First-principles data

Formula & Space group & System & Functional & Mass that the first step takes up as H2 [%] \\
\hline
Zr$_4$Ir & I4/m, #87 & species: H2, start: crystal & BEEF-vdW & 0.36 \\